Computed values

Formula & Space group & Case & Functional & V/N [Å³/atom] \\
\hline
Ga$_{2}$Ru$_{2}$YC & P4/mmm & - & rMS-RPBEl & 15.3 \\
Y$_{3}$N$_{2}$ & P$\bar{3}$m1 & - & HSE06 & 18.3 \\
Ga$_{4}$NAs$_{2}$P & I$\bar{4}$2m & - & HSE06 & 18.8 \\
ZnMgSi$_{2}$Sb$_{3}$P & P1 & +0.8% uniaxial strain along [001] & HSE06 & 26.4 \\